According to PET-OMat-S (machine-learned potential), Pd₅Pt₂Co₃ (P4/mmm) (remark: without LO-TO splitting) has a highest-frequency Γ mode without LO–TO splitting of 234 cm^-1. At the MS-PBEl level, tetragonal CHN shows an effective mass of electrons of 1.11 m_e. According to DFT-LDA, CaPdPO6 (P312) (-3.6% biaxial strain in the (0001) plane) has an average volume per atom of 10.6 Å³/atom. According to MACE-MPA-0 (machine-learned potential), Ca4ZnSe5 (R-3m) (remark: without LO-TO splitting) has a highest-frequency Γ mode without LO–TO splitting of 257 cm^-1. At the DFT (PBEsol) level, V3Fe2 (C2/m) shows a near-Fermi-level density of states (DOS, window half-width ≈ 0.4 eV) of 1.282 states/eV per atom, a G_VRH of 102.3 GPa, a Young's modulus (Voigt–Reuss–Hill average) of 269.3 GPa, a frequency of the highest optical mode at Γ in the computed cell of 313.7 cm^-1, a Hill-averaged Poisson ratio of 0.317 and a polycrystalline P-wave velocity of 7.086 km/s. At the rSCAN level, Ga₃B₂As₅ (Imm2) (remark: doubtful: it includes the strain energy of another functional's geometry) shows a heat of formation of -0.18 eV atom⁻¹. According to hybrid DFT (HSE06), LaF₃ (P6₃/mmc) has a calculated E_gap of 9.53 eV. Measurements on LaF3 (P-3c1) find a band gap of 10.0 eV (approximate value). At the DFT-LDA level, Pb2Cd3S4Se (R3m) (remark: doubtful: it includes the strain energy of another functional's geometry) shows a heat of formation of -0.53 eV atom⁻¹.